Q: What does r2SCAN give for Sc2Cu2Ga (space group P4/mbm)?
A: The mass per unit volume is 5.653 g/cc, the average nearest-neighbour interatomic distance is 2.583 Å, the unit-cell parameter a is 6.900 Å, the unit-cell edge length c is 3.537 Å and the average Ga-site bond length (14 nearest neighbors) is 3.059 Å.